Simulation summary

Compound  Space group  Case  Method  Remark  Electron affinity [eV]
In2AlNP2  Imm2  (010) surface, 9.8 Å film  HLE16  -  5.07
AsSeCl  -  sheet  GGA-PBEsol  doubtful  4.22
(11-20) GaBAs2 surface  P3m1, trigonal  11.0 Å slab  HSE  -  4.00
(11-20) ZnHfN2 surface  P3m1, trigonal  9.7 Å slab  r2SCAN+rVV10  -  2.07
(11-20) SrPbSe2 surface  R-3m, rhombohedral  4.4 Å slab  r²SCAN  -  2.09
ScInN2  Pmc21  (010) surface, 6.1 Å film  GGA-PBEsol  -  4.07
(100) MgZn2O3 surface  Pmn2_1, orthorhombic  9.7 Å slab  GGA-PBEsol  -  4.04
(100) BaAl2Te4 surface  P4/nbm, tetragonal  12.7 Å slab  BEEF-vdW  -  3.77
(100) trizinc diantimonide surface  P-1, triclinic  4.2 Å slab  WC  -  3.21
(11-20) potassium iododichloride surface  P6_3/mmc, hexagonal  12.5 Å slab  DFT-LDA  -  3.86
(11-20) Ba2PdSe surface  R-3m, rhombohedral  9.1 Å slab  GGA-PBEsol  -  2.55
SrCa4O5  C2/m  (010) surface, 3.4 Å film  HISS  -  1.06
(100) K2NiF4-type calcium orthosilicate surface  -  7.1 Å slab  HSE  -  1.18
(100) CdZn2STe2 surface  I-4m2, tetragonal  6.3 Å slab  GGA-PBEsol  -  4.04
(100) SrGeOSe2 surface  P2_12_12_1, orthorhombic  9.3 Å slab  BEEF-vdW  -  3.81
RbCrVCl6  P312  (11-20) surface, 6.2 Å film  r²SCAN  -  5.10